Computed values

## gaseous SiOBr2, name: dibromooxosilicon
G0W0@ωB97X-D3(BJ)//ωB97X-D3(BJ) results
binding energy of occupied level 7, counted from the highest, with levels of like energy grouped: 13.4 eV
binding energy of occupied level 8, counted from the highest, with levels of like energy grouped: 14.4 eV
binding energy of occupied level 9, counted from the highest, with levels of like energy grouped: 17.0 eV

## *Ni(CH2CHCH2)2 → *Ni(CH2CHCH2)(CH2CHCH) + *H on Ni2Al3(10-11) (Al-terminated)
RPBE//rev-vdW-DF2 results
E_TS − E_IS, with the adsorbed reactant as initial state: 0.93 eV
transition-state level on the energy profile, with the gas-phase reactant as zero: -1.21 eV